First-principles data

crystal, symmetry, theory, orientationally averaged effective hole mass (harmonic average) [m_0]
Al₂MgO₄ spinel, Fd3̄m, TPSS, 2.681
Al₂BeC₂, P3̄m1, WC, 0.519